DFT results

## Ti4CuSi4 [C2/m], (010) surface, 7.2 Å film
LDA results
density of states N(E) averaged over approximately EF ± 0.2 eV: 0.987 states/eV per atom